Calculated properties

[r2SCAN+rVV10] Sillén X1 phase BaBiO2Br: formation energy = -2.19 eV atom⁻¹
[DFT-r2SCAN] hexagonal Ir3InB4 [P6_3/m]: formation energy = 0.00 eV atom⁻¹
[r2SCAN+rVV10] Tl2TeI6 [P21/c]: formation energy = -0.43 eV atom⁻¹
[DFT-r2SCAN] tetragonal Zr2Ga6H [I4/mmm]: formation energy = -0.28 eV atom⁻¹
[r2SCAN+rVV10] cubic ScNi3H [Pm-3m]: formation energy = -0.35 eV atom⁻¹
[r2SCAN+rVV10] triclinic CsBeBN2 [P1]: formation energy = -1.06 eV atom⁻¹
[DFT-r2SCAN] orthorhombic RbNa2BaH5 [Amm2]: formation energy = -0.37 eV atom⁻¹
[DFT-r2SCAN] orthorhombic Cu3BrCl2 [Imm2]: formation energy = -0.48 eV atom⁻¹